Computed values

r2SCAN meta-GGA run on CuAl2 (P-3m1), -2% biaxial strain in the (0001) plane finished: frequency of the lowest Γ-point optical mode (negative values denote imaginary frequencies) = 155.9 cm^-1
PBE+D3(BJ) run on 1T-TaSe2 finished: frequency of the lowest Γ-point optical mode (negative values denote imaginary frequencies) = 156.4 cm^-1